| crystal | symmetry | system | method | remark | result |
|---|---|---|---|---|---|
| cobalt disilicide (CoSi2) | Fm-3m | (111) cleavage through a layer of substitutional Hf on Co sites, fluorite-type structure, 2.05 Hf per nm² (1 per 4 primitive surface cells), charge-neutral cell, cleaved between atomic planes 1.53 Å apart, Si-terminated on both sides | r²SCAN | - | rigid-body separation energy E_sep at a crack opening of 0.25 Å 0.368 J m-2; rigid-body separation energy E_sep at a crack opening of 0.45 Å 0.916 J m-2; rigid-body separation energy E_sep at a crack opening of 0.65 Å 1.469 J m-2; rigid-body separation energy E_sep at a crack opening of 0.9 Å 2.045 J m-2; rigid-body separation energy E_sep at a crack opening of 1.4 Å 2.720 J m-2; rigid-body separation energy E_sep at a crack opening of 2.2 Å 3.038 J m-2 |
| zirconium trialuminide (ZrAl3) | I4/mmm | brittle cleavage parallel to the (101) crystallographic plane, D0₂₃ structure, cleaved between planes 0.49 Å apart, Al-terminated on both sides | r²SCAN | - | rigid-body separation energy E_sep at a crack opening of 1.05 Å 2.079 J m-2; rigid-body separation energy E_sep at a crack opening of 1.4 Å 2.713 J m-2; rigid-body separation energy E_sep at a crack opening of 1.9 Å 3.283 J m-2; rigid-body separation energy E_sep at a crack opening of 2.6 Å 3.647 J m-2; rigid-body separation energy E_sep at a crack opening of 3.6 Å 3.831 J m-2; unrelaxed cleavage energy at full separation 3.932 J m-2 |
| Mo | Im-3m | cleavage through a sheet of Mn on Mo sites in the (100) plane, 2.52 Mn per nm² or 1 per 4 primitive cells of the plane, neutral cell, cut between atomic planes 1.58 Å apart | r²SCAN | r2SCAN probably overstates the clean faces' magnetism | unrelaxed cleavage energy at full separation 6.894 J m-2 |
| copper dialuminide (CuAl2) | I4/mcm | brittle cleavage parallel to the (101) crystallographic plane, C16 phase, cleavage between adjacent Al layers, interlayer spacing 1.20 Å | r²SCAN | - | rigid-body separation energy E_sep at a crack opening of 1.05 Å 1.432 J m-2; rigid-body separation energy E_sep at a crack opening of 1.4 Å 1.805 J m-2; rigid-body separation energy E_sep at a crack opening of 1.9 Å 2.173 J m-2; rigid-body separation energy E_sep at a crack opening of 2.6 Å 2.406 J m-2; rigid-body separation energy E_sep at a crack opening of 3.6 Å 2.533 J m-2; unrelaxed cleavage energy at full separation 2.577 J m-2 |
| strontium difluoride (SrF2) | Fm-3m | brittle cleavage parallel to the (211) crystallographic plane, fluorite phase, cleavage across a 1.18 Å interlayer gap, exposing strontium and fluorine on each face | r²SCAN | - | rigid-body separation energy E_sep at a crack opening of 0.15 Å 0.052 J m-2; rigid-body separation energy E_sep at a crack opening of 0.3 Å 0.174 J m-2; rigid-body separation energy E_sep at a crack opening of 0.45 Å 0.334 J m-2; rigid-body separation energy E_sep at a crack opening of 0.6 Å 0.511 J m-2; rigid-body separation energy E_sep at a crack opening of 0.68 Å 0.607 J m-2; rigid-body separation energy E_sep at a crack opening of 0.8 Å 0.750 J m-2 |
| Cu | Fm-3m | cleavage through a sheet of Ag on Cu sites in the (111) plane, 18.09 Ag per nm² or 1 per primitive cell of the plane, neutral cell, cut between atomic planes 2.06 Å apart | r²SCAN | - | rigid-body separation energy E_sep at a crack opening of 0.25 Å 0.188 J m-2; rigid-body separation energy E_sep at a crack opening of 0.45 Å 0.463 J m-2; rigid-body separation energy E_sep at a crack opening of 0.49 Å 0.521 J m-2; rigid-body separation energy E_sep at a crack opening of 0.65 Å 0.750 J m-2; rigid-body separation energy E_sep at a crack opening of 0.9 Å 1.075 J m-2; rigid-body separation energy E_sep at a crack opening of 1.4 Å 1.552 J m-2 |
| niobium monoarsenide (NbAs) | I41md | brittle cleavage parallel to the (001) crystallographic plane, isostructural with NbAs, split between atomic planes initially 1.97 Å apart, exposing Nb on one face and As on the opposite face | r²SCAN | r2SCAN probably overstates the clean faces' magnetism | rigid-body separation energy E_sep at a crack opening of 1.4 Å 3.075 J m-2; rigid-body separation energy E_sep at a crack opening of 1.9 Å 3.610 J m-2; rigid-body separation energy E_sep at a crack opening of 2.6 Å 3.931 J m-2; rigid-body separation energy E_sep at a crack opening of 3.6 Å 4.071 J m-2; unrelaxed cleavage energy at full separation 4.143 J m-2 |
| Ni2Al3 | P-3m1 | cleavage on the (10-10) plane, D513 structure, cut between atomic planes 1.16 Å apart, with Al outermost on one side and Ni and Al on the other | r²SCAN | - | rigid-body separation energy E_sep at a crack opening of 1.4 Å 2.870 J m-2; rigid-body separation energy E_sep at a crack opening of 1.9 Å 3.498 J m-2; rigid-body separation energy E_sep at a crack opening of 2.6 Å 3.911 J m-2; rigid-body separation energy E_sep at a crack opening of 3.6 Å 4.163 J m-2; unrelaxed cleavage energy at full separation 4.256 J m-2 |